Computed values

Bi₂Sb₂Se₃Te₃ in No. 8 by DFT (LDA) (remark: doubtful: it relaxed to a cell whose proportions differ from the given one's by over 8%) => E_f -0.2 eV per atom
NbTiCN in No. 119 by DFT-PBE (remark: doubtful: it includes the strain energy of another functional's geometry) => E_f -1.2 eV per atom
Mg₈SiGe₃ in No. 221 by PET-OMat-S (machine-learned potential) => E_f -0.2 eV per atom
TiSnSi₂O₈ in No. 143 by MS2 (remark: doubtful: it includes the strain energy of another functional's geometry) => E_f -2.5 eV per atom
YScN2 in P4/mmm by AM05 (remark: doubtful: it includes the strain energy of another functional's geometry) => E_f -2.0 eV per atom
Hf₂ZrTiN₄Br₄ in No. 42 by MACE-MPA-0+D3(BJ) (machine-learned potential) => E_f -1.8 eV per atom
Ti₃Co₃GeSi₂ in No. 174 by MACE-MPA-0 (machine-learned potential) => E_f -0.7 eV per atom
ZrHfSi₂ in No. 11 by DFT-PBEsol => E_f -1.0 eV per atom
Sc5InN6 in C2/m by SCAN (remark: doubtful: it includes the strain energy of another functional's geometry) => E_f -1.8 eV per atom
TaNb₂N₃ in No. 155 by PET-MAD-S 1.6 (machine-learned potential) => E_f -1.4 eV per atom
Ge4STe2Se, sheet by PET-MAD-S 1.6 (machine-learned potential) (remark: doubtful: it relaxed to a cell whose proportions differ from the given one's by over 8%) => E_f -0.1 eV per atom
InGa3AlAs5 in Cm by PET-OMAD-S (machine-learned potential) => E_f -0.3 eV per atom
NiIn₄ in No. 68 by DFT-PBE => E_f 0.0 eV per atom
W₂Re₂S₄TeSe₃ in No. 6 by PBE+D3(BJ) => E_f -0.4 eV per atom
Sb₄TeS₅, 2D slab by DFT (LDA) => E_f -0.2 eV per atom
Mg₇GeN₆ in No. 72 by BLYP (remark: doubtful: it includes the strain energy of another functional's geometry) => E_f -0.9 eV per atom
BiInSe₃ in No. 160, 2D slab, 1-layer slab by PET-OMAD-S+D3(BJ) (machine-learned potential) => E_f -0.3 eV per atom
Sr4AlIn3Sn4 in P3m1 by DFT (r2SCAN) => E_f -0.6 eV per atom
Ba₃SrSn₄O₁₂ in No. 111 by DFT-PBE => E_f -2.2 eV per atom
ScGa2AlO6 in R3 by LAK (remark: doubtful: it includes the strain energy of another functional's geometry) => E_f -2.9 eV per atom
Sn₂Te₂SSe in No. 8 by PBE+D3(BJ) => E_f -0.3 eV per atom
Sb2SeTe2 in R-3m by PBE+D2 (remark: doubtful: it includes the strain energy of another functional's geometry) => E_f -0.2 eV per atom
Cu2Se3S in Pm by PET-OMAD-S (machine-learned potential) => E_f -0.1 eV per atom
YSc4AlN6 in C2/m by PET-MAD-S 1.6 (machine-learned potential) => E_f -2.0 eV per atom
MnCoCuAl in No. 99 by DFT-PBEsol (remark: not the ground state; doubtful: it includes the strain energy of another functional's geometry) => E_f -0.1 eV per atom
Ga₂Al₃As₅ in No. 160 by PET-MAD-S 1.6+D3(BJ) (machine-learned potential) => E_f -0.5 eV per atom
TiNbRuAl₂ in No. 107 by DFT-PBEsol => E_f -0.4 eV per atom
Mg2SiGeO6 in R3 by RPBE+D3 (remark: doubtful: it includes the strain energy of another functional's geometry) => E_f -2.3 eV per atom
K₃Na₂Cl₅ in No. 71 by DFT-PBEsol => E_f -1.9 eV per atom
Hf2ZrS2Se4 in Cm, sheet, 1 layer by PBE+D3(BJ) => E_f -1.3 eV per atom
NiBr₂ in No. 166, 2D slab, 1-layer slab by DFT (LDA) => E_f -0.6 eV per atom
Sc₂InGaO₆ in No. 146 by DFT (LDA) (remark: doubtful: it includes the strain energy of another functional's geometry) => E_f -2.9 eV per atom